Simulation summary

compound & case & theory & remark & result \\
\hline
a-InGaZnO (In:Ga:Zn = 1:2:1) & random atom, pristine structure & LAK ΔSCF on r²SCAN geometries & not checked against measurements; a learned potential made the glass & Ga 2p core-level shift (CLS) averaged over 16 sites and referenced to the mean Ga binding energy in the defect-free film 0.11 eV; shift in Ga 2p core-electron binding energy (ΔCEBE) from the Ga average of the film without defects, minimum of 16 sites -0.32 eV; XPS binding-energy shift of Ga 2p from the gallium average in the defect-free film (highest value among 16 sites) 0.54 eV; Ga 2p XPS BE shift variability between sites (1 SD, n = 16) 0.23 eV; mean Ga 2p core-level binding-energy shift over the 11 sites bonded to 4 O (relative to the Ga mean in the defect-free film) 0.12 eV; mean Ga 2p core-level binding-energy shift over the 5 sites bonded to 5 O (relative to the Ga mean in the defect-free film) 0.08 eV \\
a-InGaZnO (In:Ga:Zn = 3:2:1) & Ga atom (neighbours O at 1.87, 1.89, 1.95 and 2.20 Å; H at 1.62 Å; nearest metal Zn at 3.03 Å; 1.62 Å from the defect) at an O vacancy holding one H (charge -1; as H on metal; the missing O was bonded to 1 In, 1 Ga and 2 Zn; nearest metals Ga at 1.8 Å, Zn at 1.8 Å, In at 2.4 Å, Zn at 2.4 Å and Ga at 2.6 Å) & HSE06 ΔSCF on r²SCAN geometries & not checked against measurements; a learned potential made the glass; it may ionize in a larger cell; metals trap two of the electrons, and in HSE06 such forms are almost never as stable as charge +1; without the cell's charged background, about 0.2 eV higher per unit of positive charge & core-electron binding energy shift ΔCEBE of Ga 2p from the Ga mean in the defect-free film -0.24 eV \\